DFT results

When Ti4VN4(001) [I4/m] (6.3 Å film) is calculated with PBEsol, the net magnetization is 0.08 μ_B/atom.
We ran r2SCAN+D3(BJ) on a 2D sheet of V2SnPt2Se10 [Cm] (1 layer) and found that its net magnetization is 0.15 μ_B/atom.
We ran PBEsol on FeCo5Ni6 [Immm] and found that its net magnetization is 1.25 μ_B/atom.
When Cs2TlRuF6(110) [Fm-3m] (13.0 Å film) is calculated with r2SCAN+D3(BJ)-ATM, the net magnetization is 0.10 μ_B/atom.
We ran LDA (VWN)+U on MnPtSe2S2 [P2/m] (remark: not the ground state) and found that its net magnetization is 0.51 μ_B/atom.
We ran r2SCAN+D3(BJ) on the (11-20) surface of LaRuSbO6 [P312] (10.5 Å film) and found that its net magnetization is 0.11 μ_B/atom.
We ran PBEsol on Ba2MnO4 [I4/mmm] (remark: not the ground state) and found that its net magnetization is 0.43 μ_B/atom.
When FeCr2Se4 [C2/m] is calculated with PBEsol, the net magnetization is 0.85 μ_B/atom.
We ran LDA on NaRhF6(001) [Fm-3m] (8.3 Å film) and found that its net magnetization is 0.25 μ_B/atom.
When Co4Pt3Ni [Immm] is calculated with HISS, the net magnetization is 1.26 μ_B/atom.
When CrMn3Te8 [R-3m] is calculated with LDA, the net magnetization is 0.96 μ_B/atom.
When CrRu2Sn [Fm-3m] is calculated with HSE06 (remark: not the ground state), the net magnetization is 0.53 μ_B/atom.
When Fe4Ge [I4/m] is calculated with HSE12s, the net magnetization is 2.38 μ_B/atom.
We ran PBEsol on PdNi4Cu4(100) [I4/mmm] (7.6 Å film) and found that its net magnetization is 0.23 μ_B/atom.
We ran HSEsol on a (110) slab of RuCo2Al (about 8 Å thick, with Ga for the outermost Al) and found that its net magnetization is 1.32 μ_B/atom.
When the (0001) surface of Fe4CoAl2 [R-3m] (17.3 Å film) is calculated with HSE06, the net magnetization is 1.74 μ_B/atom.
We ran HSE12 on MnCu4In(10-10) [P63mc] (4.2 Å film) and found that its net magnetization is 0.77 μ_B/atom.
We ran r²SCAN on Fe5B2(100) [Cmmm] (7.2 Å film) and found that its net magnetization is 1.81 μ_B/atom.
We ran r²SCAN on CoCu2Al2(110) [I4mm] (8.4 Å film) and found that its net magnetization is 0.26 μ_B/atom.
When Cs2RhF4Cl2(100) [I4/mmm] (13.8 Å film) is calculated with r2SCAN+D3(BJ)-ATM, the net magnetization is 0.11 μ_B/atom.
When a (110) film of Fe2PtAu (about 8 Å thick, with Cu for the outermost Au) is calculated with r²SCAN, the net magnetization is 1.66 μ_B/atom.
When PrCu9Cd2(100) [P4/mbm] (8.3 Å film) is calculated with vdW-DF2, the net magnetization is 0.19 μ_B/atom.
When Mn3V2PtC2 [Cm] is calculated with LDA, the net magnetization is 0.41 μ_B/atom.
We ran PBEsol on a (100) film of HfTiV2O8 (about 10 Å thick (on the ordered crystal's own axes)) and found that its net magnetization is 0.17 μ_B/atom.